InAu in P2₁/m, no. 11, neutral Au vacancy (V_Au), 24-atom cell, Au-rich growth conditions by HSE06 (remark: doubtful: it includes the strain energy of another functional's geometry) → defect formation energy 0.87 eV
Ba2La2CoTe2O12 in R-3, neutral O vacancy (next to 1 Te), 38-atom cell, from the pure elements by HSE06 (remark: doubtful: it includes the strain energy of another functional's geometry) → defect formation energy 2.56 eV
Ge₁₀SiC in Cm, no. 8, neutral Ge vacancy (V_Ge) (site 2 of 10), relative to the pure elements, supercell of 36 atoms by r2SCAN+SOC (remark: doubtful: it includes the strain energy of another functional's geometry) → defect formation energy 2.50 eV
Ni₅PtSe₈ in I4̄m2, no. 119, neutral Ni vacancy (V_Ni) (6-fold site), relative to the pure elements, supercell of 28 atoms by r2SCAN → defect formation energy 1.94 eV
NbWSi2C4 in P3m1, neutral W vacancy, 32-atom cell, from the pure elements by PBEsol → defect formation energy 2.61 eV
GeBiSbTe4 in P2, neutral Te interstitial, 28-atom cell, from the pure elements by PET-OMAD-S (machine-learned potential) → defect formation energy 0.37 eV
AlGaP₂ in P2₁/m, no. 11, neutral Ga antisite on the Al site (Ga_Al), relative to the pure elements, supercell of 32 atoms by PET-OMat-S (machine-learned potential) → defect formation energy 0.18 eV
HfSn2S3Se3, neutral Sn-on-Se antisite (next to 2 Hf and 1 Sn) in a sheet, 27-atom cell, from the pure elements by TM (remark: doubtful: it includes the strain energy of another functional's geometry) → defect formation energy 1.98 eV
Hf2Ta5MoC6 in P1, neutral Mo-on-Hf antisite (site 2 of 2), 28-atom cell, from the pure elements by r2SCAN → defect formation energy 2.04 eV
SnAg₂Se₃ in Fdd2, no. 43, neutral Ag vacancy (V_Ag) (site 3 of 3), relative to the pure elements, supercell of 24 atoms by HSE06 (remark: doubtful: it includes the strain energy of another functional's geometry) → defect formation energy 0.89 eV
TlKCl₂ in P4/mmm, no. 123, neutral Cl vacancy (V_Cl), relative to the pure elements, supercell of 32 atoms by r2SCAN → defect formation energy 4.06 eV
Ga₆Fe₆Hf in Immm, no. 71, neutral Hf antisite on the Fe site (Hf_Fe) (site 2 of 2), relative to the pure elements, supercell of 26 atoms by r2SCAN → defect formation energy 0.96 eV